DFT results

one Mo atom on free-standing monolayer h-BN with a single B vacancy whose 3 rim atoms are replaced by O (at the transition state for passing through) was studied in r2SCAN+rVV10, where its distance from the sheet's mid-plane equals 0.82 Å, its Bader charge of Mo equals 1.07 e, its Hirshfeld moment of Mo equals 1.69 μB, its net spin moment equals 2 μB, its shortest Mo-B distance equals 1.92 Å and its shortest Mo-O distance equals 2.02 Å.
the gas-phase reaction HfCp2(NMe2)2 → HfCp2(NMe2) + NMe2 was studied in r2SCAN-D4//PBE0-D3(BJ) (remark: not checked against measurements), where its bond dissociation enthalpy at 298 K equals 285.9 kJ/mol.
The reaction O-H* + O-Hf(NMe2)3* → (O)2Hf(NMe2)2* + HNMe2 (later ligand exchange; following O-H* + Hf(NMe2)4 → O-Hf(NMe2)3* + HNMe2; the grafted Hf is bonded to one O and one OH of the surface) on OH-covered a-HfO2 with 6.7 OH nm⁻² (1.19 nm² simulation cell) was studied in r2SCAN+rVV10 (remark: one patch of a glass that a learned potential made), where its H-N distance at the transition state (a bond that the reaction forms) equals 1.50 Å, its O-H distance at the transition state (a bond that the reaction breaks) equals 1.09 Å, its Hf-N distance at the transition state (a bond that the reaction breaks) equals 2.18 Å and its lower bound on the transition state's imaginary frequency equals 73 cm-1.
Within PBEsol + a wind-force scattering model, the vacancy-mediated jump of one In solute atom into an adjacent vacant Au site in cubic Au (gold) in Fm-3m (jump vector (0, 0.5, 0.5) in fractional coordinates, jump length 2.92 Å) (remark: the same calculation in r2SCAN missed its lab check) is found to have an electron-wind coefficient K, the wind's effective charge times the resistivity (negative if pushed along the electron flow) (current along the jump) of -114 μΩ cm.
HfRh3 in Pm-3m (r2SCAN structure) was studied in PBEsol + Boltzmann transport with a constant relaxation time (remark: the same calculation in r2SCAN missed its lab check on Hall coefficients for a constant mean free path), where its ordinary weak-field Hall coefficient at 295 K (negative if electron-like) equals 1.96 ×10⁻¹⁰ m³/C.
Within LAK on r2SCAN geometries, an In atom (bonded to 6 O at 2.05 to 2.32 Å) in amorphous indium gallium zinc oxide with an atomic ratio of In:Ga:Zn = 10:1:1 (defect-free, melt-quenched sample 1) (remark: such values missed their lab check, which had only other elements; a learned potential made the glass) is found to have a quadrupole coupling C_Q of ¹¹⁵In of -182 MHz.
A surface N atom (bonded to H and Si, and to Si of the adsorbate; donating an H bond to N; level with the adsorbate-free surface's top heavy atom) beside the adsorbed product of the step N-H* + SiMe3Cl → N-SiMe2Cl* + CH4 on β-Si3N4(0001) with 6.0 NH2 and 6.0 NH per nm² (coverage 0.67 per nm²) was studied in PBEsol ΔSCF on r2SCAN+rVV10 geometries (remark: its lab check passed, but had no case like this; the product may have lower forms), where its core-level N 1s binding energy (from the vacuum level of the adsorbate-free surface, calibrated to one measured line) equals 401.30 eV and its core-level N 1s binding-energy shift (relative to the substrate's own line) equals 0.75 eV.
Within HSE06 on r2SCAN+rVV10 cells, am-Ta2O5 (remark: a learned potential made the glass) is found to have a theoretical gap with tail states of 4.81 eV.